[vdW-DF-cx] GeS2 (P42/nmc), Co substituting for Ge, 1 in 8 (remark: doubtful: the moment doesn't fit the electron count, so bands are partly filled on this k-mesh): calculated energy separation between the highest filled and lowest empty states = 0.000 eV
[HSE06 hybrid DFT] TiV₂Si₆ (titanium vanadium silicide) (C222), (001) face, 19.1 Å thin film: workfunction = 4.20 eV
[r²SCAN+rVV10] Cs₄RhO₄ (cesium rhodium oxide) (I4/m), F-on-O substitution, 1/16 substitution (remark: not the ground state): ΔE_sub = -2.05 eV
[HSE06 hybrid DFT] Cd₈S₅SeTe₂ (Pmm2), Hg-on-Cd substitution (site 1 of 6), 1/16 substitution: calculated widest gap in the density of states around E_F = 1.240 eV, calculated energy separation between the highest filled and lowest empty states = 1.240 eV
[MACE-MPA-0 (machine-learned potential)] Fe₂Nb₂Sc₂SiGe₃ (Cm): formation energy per atom = -0.59 eV/atom
[DFT-LDA] Re8CrFeSi6 (I-42m) (remark: doubtful: it includes the strain energy of another functional's geometry): formation energy per atom = -0.17 eV/atom
[DFT (PBEsol)] Sc2Ru3In (Cmmm), (100) surface, 8.8 Å film: density of states within about 0.2 eV of the Fermi energy = 1.113 states/eV per atom
[DFT (PBEsol)] Ag3TaSe2Te2 (Cmm2), neutral Se-on-Ag antisite (site 1 of 2), 32-atom cell: calculated widest gap in the density of states around E_F = 1.046 eV, calculated energy separation between the highest filled and lowest empty states = 0.000 eV
[WC] Ba2NH (P-3m1), (11-20) surface, 5.8 Å film (remark: doubtful: it includes the strain energy of another functional's geometry): surface energy per unit area = 0.65 J m-2
[r2SCAN meta-GGA] ε-Fe2N-type tungsten hemicarbide: density of states within about 0.2 eV of the Fermi energy = 0.548 states/eV per atom
[r2SCAN meta-GGA] Pt₄InP (platinum indium phosphide) (P4/mmm), neutral vacancy on the P sublattice, 24-site supercell: mean outward relaxation of the nearest neighbours around the defect = -0.038 angstrom, largest displacement of a host atom = 0.038 angstrom
[r2SCAN meta-GGA] Hf4GaGeC2 (P-6m2), Y substituting for Hf (site 2 of 2), 1 in 16: density of states within about 0.4 eV of the Fermi energy = 0.296 states/eV per atom